Computed values

GeSi2O2 (space group C2) by DFT-r2SCAN → ΔH_f -1.75 eV/atom
GaO2Sn (space group P-3) by r²SCAN+rVV10 → ΔH_f -1.63 eV/atom
Co2TaZr (space group Cmcm) by DFT-PBEsol (remark: the magnetic order is undecided) → site magnetic moment (max.) 0.54 Bohr magnetons, saturation magnetisation μ_0M_s 0.00 T, magnitude of the spin polarization at the Fermi level 0.00 %, energy advantage of parallel spin alignment over the best alternative arrangement -4 meV per magnetic atom
Sb2S (space group R-3m) by r²SCAN+rVV10 → density 4.31 g/cm^3, energy above the convex hull of competing phases 504 meV atom⁻¹, cohesive energy 2.54 eV/atom, total DOS at the Fermi energy 0.07 per eV per atom
Cu2OCl2 (space group Fddd) by r²SCAN+U → B_0 42 GPa
La2Sb4Sr3 (space group P41) by DFT-r2SCAN → total magnetic moment per atom 0.00 Bohr magnetons per atom
MnO4Ti (space group I41md) by DFT-r2SCAN → elastic shear modulus 120 GPa, Young modulus 309 GPa
BaSi2Zr4 (space group Cmcm) by DFT-r2SCAN → ΔH_f -0.64 eV/atom
AgSnF5·H2O (space group Pc) by DFT-r2SCAN → density 4.56 g/cm^3, energy above the convex hull of competing phases 6 meV atom⁻¹, cohesive energy 3.72 eV/atom
CoMnO5Y (space group P-1) by r²SCAN+U (remark: the magnetic order is undecided) → total magnetic moment per atom 0.19 Bohr magnetons per atom
Lu2O5V (space group P21/m) by r²SCAN+U → average volume per atom 12.6 A^3/atom
BeFe5Ni3Sc12Ti3 (space group R3m) by DFT-r2SCAN → site magnetic moment (max.) 2.68 Bohr magnetons, saturation magnetisation μ_0M_s 0.00 T, magnitude of the spin polarization at the Fermi level 0.00 %, energy advantage of parallel spin alignment over the best alternative arrangement -5.2 meV per magnetic atom